DFT results

With r2SCAN meta-GGA, we obtain for the recoil ejection of H from the surface of β-Si3N4(0001) with 6.0 Si–H bonds and 6.0 NH groups per nm² (H coordinated to 1 N of the surface, topmost atom 0.37 Å higher, H kicked straight out along the normal, lateral cell area 1.50 nm², 0 K) a pre-recoil H–N bond distance between the kicked species and the surface of 1.01 Å, an atoms-in-molecules (AIM) charge on the kicked H before the impulse of 0.42 e and an average net atomic charge (Bader) per N atom bonded to it before the recoil is applied of -1.96 e.